With evGW0@r2SCAN, we obtain for Cu2CaGeS2Te2 in Fmm2, no. 42 a computed bandgap of 1.7 eV.